{"compound": "splitting of Si₂H₆* into 2 SiH₃* on the ruthenium (0001) facet bearing an acetylacetonate (acac) adlayer of 1.9 ligands per nm²", "system": "1.59 nm² cell, acac: acetylacetonate", "method": "rev-vdW-DF2", "remark": "the barrier may be too high, as the path starts above the reactants' lowest state; an earlier saddle may be higher", "dTS(Si–Si) of the breaking bond [Å]": 3.98, "absolute value of the transition-state imaginary frequency, frozen slab [1/cm]": 128, "q_Bader(ads) at the TS [e]": 0.62, "zero-point energy correction to the forward activation energy [eV]": -0.01}
{"compound": "the reaction Si3H8* → SiH3SiH2* + SiH3* on Ru/Si-terminated CsCl-type RuSi(110) precovered with 14.4 Si per nm²", "system": "0.97 nm² cell", "method": "rev-vdW-DF2", "dTS(Si–Si) of the breaking bond [Å]": 2.63, "absolute value of the transition-state imaginary frequency, frozen slab [1/cm]": 164, "q_Bader(ads) at the TS [e]": 0.00, "zero-point energy correction to the forward activation energy [eV]": -0.02}
{"compound": "surface reaction SiH₂SiH₂(a) → 2 SiH₂(a) on Si-terminated Mo₃Si (110) precovered with 5.9 O per square nanometre", "system": "periodic surface cell of 1.35 square nanometres", "method": "rev-vdW-DF2", "remark": "the saddle has no imaginary mode on a rigid slab; the layer rearranges into a higher form than its reference, and a lower one may exist", "dTS(Si–Si) of the breaking bond [Å]": 3.40, "q_Bader(ads) at the TS [e]": -0.15, "zero-point energy correction to the forward activation energy [eV]": -0.01}